When HgSiO₃ [C2/m] (at 6 GPa) is calculated with PBE0@PBE, the computed energy band gap is 2.68 eV.

When an atomically thin sheet of TiGePTe₂ (+1% biaxial strain in its plane) is calculated with DFT (PBE), the computed energy band gap is 0.00 eV.